First-principles data

[HSE06] LiPaTcBi [F-43m]: net magnetic moment μ = 0.00 Bohr magnetons per atom
[r2SCAN] Pd5AuGe [P4/mmm]: net magnetic moment μ = 0.00 Bohr magnetons per atom
[r2SCAN] LiC6 [Cmmm]: net magnetic moment μ = 0.00 Bohr magnetons per atom
[r2SCAN] W3O7N [Amm2]: net magnetic moment μ = 0.00 Bohr magnetons per atom
[HSE06] LaZnPO [P4/nmm]: net magnetic moment μ = 0.00 Bohr magnetons per atom
[r2SCAN] Ca5Ni2In [I4/mcm]: net magnetic moment μ = 0.00 Bohr magnetons per atom
[r²SCAN+rVV10] Zn6Ga2Sb4Te5 [P21]: net magnetic moment μ = 0.00 Bohr magnetons per atom
[r2SCAN] Cs3CuSiTe4 [P21/c]: net magnetic moment μ = 0.00 Bohr magnetons per atom
[r²SCANh] Ga2Al5P5S3 [Pmc21]: net magnetic moment μ = 0.00 Bohr magnetons per atom
[r2SCAN] Nb2SeS [P-6m2]: net magnetic moment μ = 0.00 Bohr magnetons per atom
[HSE06] Ga6N [Immm]: net magnetic moment μ = 0.00 Bohr magnetons per atom
[r2SCAN] LaMo6S8 [R-3]: net magnetic moment μ = 0.00 Bohr magnetons per atom
[r2SCAN] LaBi3Sn3Se3S9 [R3c]: net magnetic moment μ = 0.00 Bohr magnetons per atom
[HSE06] SrSn2P2 [R-3m]: net magnetic moment μ = 0.00 Bohr magnetons per atom
[r2SCAN] ZrTaNb4Sn2 [P-4m2]: net magnetic moment μ = 0.00 Bohr magnetons per atom
[optB86b-vdW] TiCl2 [P63/mmc]: net magnetic moment μ = 0.00 Bohr magnetons per atom
[r²SCAN+rVV10] Al5Pb2Te2 [P4/m]: net magnetic moment μ = 0.00 Bohr magnetons per atom
[r2SCAN] Re5Al3 [P4/nmm]: net magnetic moment μ = 0.00 Bohr magnetons per atom
[r2SCAN] K2TaNbO6 [R3m]: net magnetic moment μ = 0.00 Bohr magnetons per atom
[HSE06] Sc3Hf2Pt2Au3Sn5 [Imm2]: net magnetic moment μ = 0.00 Bohr magnetons per atom
[r2SCAN] Mg2Hg [I4/mmm]: net magnetic moment μ = 0.00 Bohr magnetons per atom
[HSE06] Ca2Mg2(CN2)N2 [Pnma]: net magnetic moment μ = 0.00 Bohr magnetons per atom
[r2SCAN] Li2CdZnIn2As2P2 [Fmm2]: net magnetic moment μ = 0.00 Bohr magnetons per atom
[r2SCAN] KNaHCl [R3m]: net magnetic moment μ = 0.00 Bohr magnetons per atom
[r2SCAN] BaTaN2 [P4/nmm] (remark: the magnetic order is undecided): net magnetic moment μ = 0.10 Bohr magnetons per atom
[LDA] TaF3 [Pm-3m] (remark: the magnetic order is undecided): net magnetic moment μ = 0.00 Bohr magnetons per atom
[r2SCAN] CdZn2Ge3As2P4 [Fdd2]: net magnetic moment μ = 0.00 Bohr magnetons per atom
[r2SCAN] Mg2HfIr2Cu [P4/mmm]: net magnetic moment μ = 0.00 Bohr magnetons per atom
[r²SCAN+D4] AcSb2S [Cmcm]: net magnetic moment μ = 0.00 Bohr magnetons per atom
[r2SCAN] ErBO3 [R-3c] (remark: 4f moments left out): net magnetic moment μ = 0.00 Bohr magnetons per atom
[r2SCAN] FeRuSi4 [Cmce]: net magnetic moment μ = 0.00 Bohr magnetons per atom
[r2SCAN] Cu4Si [P213]: net magnetic moment μ = 0.00 Bohr magnetons per atom